## neutral Fe atom interacting with a neutral Hg atom in vacuum, lowest-energy state found, separate α and β spatial orbitals
scalar-relativistic MP2 results
remark: unlike r2SCAN's
net unpaired electron count at an internuclear distance of 1 Å: 2

## neutral Ti atom interacting with a neutral In atom in vacuum, lowest-energy state found, separate α and β spatial orbitals
scalar-relativistic r²SCAN results
net unpaired electron count at an internuclear distance of 2.4 Å: 5

## neutral Se atom interacting with a neutral Ag atom in vacuum, lowest-energy state found, separate α and β spatial orbitals
scalar-relativistic LDA results
remark: unlike r2SCAN's
net unpaired electron count at an internuclear distance of 0.35 Å: 3

## neutral Mg atom interacting with a neutral K atom in vacuum, lowest-energy state found, separate α and β spatial orbitals
scalar-relativistic r²SCAN results
net unpaired electron count at an internuclear distance of 1.5 Å: 1
net unpaired electron count at an internuclear distance of 1.6 Å: 1
net unpaired electron count at an internuclear distance of 1.8 Å: 1
net unpaired electron count at an internuclear distance of 2 Å: 1
net unpaired electron count at an internuclear distance of 2.2 Å: 1
net unpaired electron count at an internuclear distance of 2.4 Å: 1

## neutral Zn atom interacting with a neutral Hf atom in vacuum, lowest-energy state found, separate α and β spatial orbitals
scalar-relativistic PBE0 results
remark: unlike r2SCAN's
net unpaired electron count at an internuclear distance of 2 Å: 2

## neutral Ba atom interacting with a neutral W atom in vacuum, lowest-energy state found, separate α and β spatial orbitals
scalar-relativistic r²SCAN results
net unpaired electron count at an internuclear distance of 2.4 Å: 4

## neutral Pd atom interacting with a neutral Au atom in vacuum, lowest-energy state found, separate α and β spatial orbitals
scalar-relativistic LDA results
remark: unlike r2SCAN's
net unpaired electron count at an internuclear distance of 0.45 Å: 3

## free pair of neutral niobium atoms, lowest-energy state found, separate α and β spatial orbitals
scalar-relativistic ωB97M-V results
remark: unlike r2SCAN's
net unpaired electron count at an internuclear distance of 2 Å: 2

## neutral O atom interacting with a neutral Re atom in vacuum, lowest-energy state found, separate α and β spatial orbitals
scalar-relativistic r²SCAN results
net unpaired electron count at an internuclear distance of 0.5 Å: 1
net unpaired electron count at an internuclear distance of 0.6 Å: 1
net unpaired electron count at an internuclear distance of 0.7 Å: 1
net unpaired electron count at an internuclear distance of 0.8 Å: 1
net unpaired electron count at an internuclear distance of 0.9 Å: 1
net unpaired electron count at an internuclear distance of 1 Å: 1

## an isolated pair of neutral Rh and Ag atoms, lowest electronic state found, spin-unrestricted
scalar-relativistic MP2 results
remark: unlike r2SCAN's
net unpaired electron count at an internuclear distance of 1.2 Å: 0.00

## neutral H atom interacting with a neutral Br atom in vacuum, lowest-energy state found, separate α and β spatial orbitals
scalar-relativistic r²SCAN results
net unpaired electron count at an internuclear distance of 1.2 Å: 0.00

## neutral Ba atom interacting with a neutral Lu atom in vacuum, lowest-energy state found, separate α and β spatial orbitals
scalar-relativistic CCSD(T) results
remark: unlike r2SCAN's
net unpaired electron count at an internuclear distance of 1.4 Å: 3
net unpaired electron count at an internuclear distance of 1.5 Å: 3
net unpaired electron count at an internuclear distance of 2.6 Å: 1